First-principles data

[GGA-PBEsol] Ga2 Nb3 (space group P4/mbm, #127): DOS within ~0.4 eV of EF = 0.421 states/eV per atom
[PBE+D3(BJ)] ordered MoTe0.5S1.5 (space group Cm, #8): formation energy from the elements = -0.82 eV per atom
[LDA] Pb2SSe (space group P4/nmm), (100) surface, 4.3 Å film: ionization potential (IP) = 4.94 eV
[PBE+D3(BJ)] As1 S2 Sb2 (space group C2/m, #12), neutral S-on-As antisite (S_As), 30-atom cell: DOS within ~0.4 eV of EF = 0.122 states/eV per atom
[revPBE] Al2 Ge1 O7 Si1(010) surface (space group Cm, #8), 11.8 Å film (remark: doubtful: it includes the strain energy of another functional's geometry): γ_surf = 1.30 J/m^2
[LDA (VWN)] Hg2In (space group I4/mmm), (100) surface, 9.2 Å film (remark: doubtful: it includes the strain energy of another functional's geometry): γ_surf = 0.56 J/m^2
[GGA-PBEsol] ordered AlAs0.8Sb0.2 (space group R3m, #160): single-crystal elastic constant C13 = 35.81 GPa, single-crystal elastic constant C33 = 132.6 GPa, single-crystal elastic constant C44 = 31.91 GPa, VRH Poisson's ratio = 0.270, HV (empirical estimate) = 5.518 GPa, aggregate compressional wave velocity VP = 5.504 km/s
[GGA-PBE] Co1 Fe1 Si4 (space group R-3m, #166): formation energy from the elements = -0.36 eV per atom
[GGA-PBE] ordered WGe0.5Si1.5(010) surface (space group Amm2, #38), 9.2 Å film (remark: doubtful): DOS within ~0.2 eV of EF = 0.509 states/eV per atom
[SevenNet-0+D3(BJ) (machine-learned potential)] Ge3 N8 Si2 Sn1 (space group Pm, #6), neutral Ge vacancy (V_Ge) (site 2 of 3), 28-atom cell, from the pure elements: defect formation energy = 8.75 eV
[MACE-MPA-0 (machine-learned potential)] ordered Hf0.5Zr0.5O2(100) surface (space group Pmmn, #59), 7.2 Å film: γ_surf = 0.87 J/m^2
[rev-vdW-DF2] boron nitride (space group P-6m2, #187), two-dimensional (2D) nanosheet, 3 layers: electron affinity χ = 1.54 eV [observed: BN (cubic, F-43m): electron affinity -0.3 eV]
[PET-MAD-S 1.6 (machine-learned potential)] N7 Sc6 Y1 (space group C2/m, #12): formation energy from the elements = -2.17 eV per atom
[GGA-PBEsol] ordered Ta0.5Nb0.5P (space group P1, #1), As on the P site (As_P) (site 3 of 4), 1 in 12: calculated energy gap between occupied and unoccupied states = 0.000 eV
[r²SCAN] La3 Rh3 Sb1 Sn2 (space group Amm2, #38): DOS within ~0.4 eV of EF = 0.435 states/eV per atom
[r²SCAN] C40 tantalum digermanide (remark: doubtful: it includes the strain energy of another functional's geometry): formation energy from the elements = -0.19 eV per atom
[PET-MAD-S 1.6+D3(BJ) (machine-learned potential)] AlGa2As3 (space group Cmc21): formation energy from the elements = -0.48 eV per atom
[GGA-PBE] S1 Se1 W1, two-dimensional (2D) nanosheet: ionization potential (IP) = 5.33 eV
[GGA-PBEsol] BaSrZrTiO6 (space group Pmm2) (remark: doubtful): directional harmonic mean hole mass ⟨1/mh*⟩⁻¹ = 1.244 m_e
[GGA-PBE] ordered Sc0.5In0.5N(100) surface (space group C2/m, #12), 20.4 Å film (remark: doubtful: it includes the strain energy of another functional's geometry): γ_surf = 0.74 J/m^2
[GGA-PBEsol] sodium hydride (space group I4/mmm, #139), neutral Na vacancy (V_Na), under +0.5% of biaxial strain in the (001) plane, 32-atom cell: mean radial shift ⟨Δr⟩ of the defect's first neighbours (negative if inward) = 0.165 Å, maximum host-atom displacement = 0.172 Å
[GGA-PBEsol] tetragonal cesium bifluoride, neutral Cu interstitial defect (Cu_i), 32-atom cell, from the pure elements: defect formation energy = 3.35 eV
[GGA-PBE] Mo1 Ta1(110) surface (space group Pm-3m, #221), 18.1 Å film: electron work function = 4.66 eV
[GGA-PBEsol] Al3 Ca2 Li1 (space group C2/m, #12) (remark: doubtful): enthalpy of mixing ΔH_mix from the Fd-3m end members CaAl2 and CaLi2 = -2.136 meV atom⁻¹
[RPBE] S1 Se1 Zr1(110) surface (space group Imma, #74), 5.3 Å film: ionization potential (IP) = 5.60 eV
[GGA-PBEsol] Fe8 Hf2 Mo1 W1 (space group P3m1, #156) (remark: doubtful): average volume per atom = 12.4 A^3/atom
[PET-MAD-S 1.6 (machine-learned potential)] ordered In0.4Ga0.6P (space group Cm, #8): average volume per atom = 22.3 A^3/atom
[GGA-PBEsol] Al1 N3 Sc2 (space group Immm, #71): formation energy from the elements = -1.76 eV per atom
[PBE+D3(BJ)] Li3Bi (space group P63/mmc), (0001) surface, 16.9 Å film: ionization potential (IP) = 2.91 eV [observed: Li3Bi (Fm-3m): ionisation energy 3.6 eV (photoemissive threshold)]
[rev-vdW-DF2] TiZrCN (space group R3m), B substituting for C (next to 3 Ti and 3 Zr), 1 in 8: DOS within ~0.4 eV of EF = 0.334 states/eV per atom
[GGA-PBEsol] Al2 As3 Ga1 (space group P3m1, #156), neutral Ga vacancy (V_Ga), under +1% of biaxial strain in the (0001) plane ({111} on the underlying cubic axes), 54-atom cell: calculated energy gap between occupied and unoccupied states = 0.000 eV
[LDA+SOC] CdI2-type magnesium iodide (space group P-3m1, #164), two-dimensional (2D) nanosheet, 2 layers: ionization potential (IP) = 6.18 eV